Simulation summary

- Cd2Zn2SSe3 (space group P3m1): r²SCAN enthalpy of formation -0.81 eV per atom
- CoIrAl2 (space group I4/mmm): r²SCAN enthalpy of formation -0.82 eV per atom
- C13H6F4O4Se (space group P212121): rVV10 enthalpy of formation -0.50 eV per atom
- MgCoPb (space group P4/nmm): vdW-DF2 enthalpy of formation 0.23 eV per atom
- tetragonal Lu2ScInN (space group P4/mmm, tetragonal): BEEF-vdW enthalpy of formation -0.97 eV per atom
- tetragonal Ti3Pb (space group I4/mmm, tetragonal): r²SCAN enthalpy of formation -0.11 eV per atom
- Cd4ZnSeTe4 (space group Cm): r²SCAN enthalpy of formation -0.60 eV per atom
- cubic Mg2AlNbO6 (space group Fm-3m, cubic): LDA enthalpy of formation -2.76 eV per atom
- tetragonal Ti2SiAsTe2 (space group P-4m2, tetragonal): rVV10 enthalpy of formation -0.53 eV per atom
- YSc2O3 (space group P-3m1): RPA@r²SCAN enthalpy of formation -3.04 eV per atom
- orthorhombic Mg2Cd3SeSTe3 (space group C222_1, orthorhombic): PET-OMAD-S+D3(BJ) (machine-learned potential) enthalpy of formation -0.57 eV per atom
- CoRuAl (space group I4mm): MACE-MPA-0 (machine-learned potential) enthalpy of formation -0.28 eV per atom
- hexagonal ZrNiGa (space group P-62m, hexagonal): PBEsol enthalpy of formation -0.70 eV per atom
- monoclinic AgAu6In2 (space group C2/m, monoclinic): BLYP (remark: doubtful: it includes the strain energy of another functional's geometry) enthalpy of formation 0.02 eV per atom
- CaNi2AlAs (space group I-4m2): RPA@r²SCAN enthalpy of formation -0.44 eV per atom
- SnIr3O8 (space group Immm): PBEsol enthalpy of formation -1.04 eV per atom
- Co11Si5 (space group Pm-3m): LDA (remark: doubtful: it includes the strain energy of another functional's geometry) enthalpy of formation -0.38 eV per atom
- YReNi4 (space group F-43m): PBEsol enthalpy of formation 0.01 eV per atom
- Cs2InCrBr6 (space group Fm-3m): HSE06 (remark: not the ground state) enthalpy of formation -1.43 eV per atom
- trigonal CdZn2O3 (space group P3m1, trigonal): MACE-MPA-0 (machine-learned potential) enthalpy of formation -1.39 eV per atom
- tetragonal Ba4GeBr10 (space group I4/m, tetragonal): AM05 enthalpy of formation -2.16 eV per atom
- rhombohedral Rb3TeO3F3 (space group R3, rhombohedral): PBEsol enthalpy of formation -2.02 eV per atom
- trigonal Ru2NiSi2 (space group P3m1, trigonal): OFR2 (remark: doubtful: it includes the strain energy of another functional's geometry) enthalpy of formation 0.03 eV per atom
- ScTiRu (space group P-62m): HSE06 (remark: doubtful: it includes the strain energy of another functional's geometry) enthalpy of formation -0.47 eV per atom
- trigonal Ti9Cd3CN2 (space group P-3m1, trigonal): PBEsol enthalpy of formation -0.79 eV per atom
- tetragonal Pt3AgCd2 (space group P4/mmm, tetragonal): optB88-vdW (remark: doubtful: it includes the strain energy of another functional's geometry) enthalpy of formation -0.23 eV per atom
- tetragonal ErRhIn5 (space group P4/mmm, tetragonal): PBEsol enthalpy of formation -0.45 eV per atom
- LuAgMo2O8 (space group P-3m1): r²SCAN enthalpy of formation -2.27 eV per atom
- trigonal CsLuZnF6 (space group P312, trigonal): r²SCAN enthalpy of formation -3.43 eV per atom
- triclinic Li4AlGa3O8 (space group P1, triclinic): r²SCAN enthalpy of formation -2.44 eV per atom
- orthorhombic La2Cu2AlGa5 (space group Amm2, orthorhombic): PET-OMat-S (machine-learned potential) enthalpy of formation -0.53 eV per atom
- Sn3AsO4F3 (space group R3): r²SCAN enthalpy of formation -1.82 eV per atom